{"compound": "V4Cr", "space_group": "R-3m", "system": "-3% uniaxial strain along [0001]", "method": "AM05", "theoretical band gap [eV]": 0.00}